Simulation summary

Within mBEEF, C2 Si1 Ti3 (#194) is found to have an electronic density of states near the Fermi level (within about 0.4 eV) of 0.304 states/eV per atom.

Hf1 Nb11 (#65) was studied in r2SCAN, where its electronic density of states near the Fermi level (within about 0.4 eV) equals 1.359 states/eV per atom.

Within PBEsol, Ni4 Ru8 Ti1 V3 (#139) is found to have an electronic density of states near the Fermi level (within about 0.4 eV) of 0.853 states/eV per atom, a Voigt–Reuss–Hill shear modulus of 136.2 GPa, a VRH Young's modulus of 351.2 GPa, a maximum phonon frequency at Γ (simulation cell) of 262.9 cm⁻¹, a ΔH_mix relative to VRu2Ni (P4/mmm) and TiRu2Ni (P4/mmm) of -2.337 meV atom⁻¹ and a Hill-averaged Poisson ratio of 0.289.

Within HSE12s, Al1 Cu6 Zn5 (#65) is found to have an electronic density of states near the Fermi level (within about 0.4 eV) of 0.190 states/eV per atom.